Q: What does r²SCAN+rVV10 give for CeRaAs2 (R-3m, #166)?
A: The volume per atom is 32.0 Å³ per atom.

Task: estimate the DFT (r2SCAN) result for Mg4Rh3Ag (R-3m).
Answer: volume per atom 15.3 Å³ per atom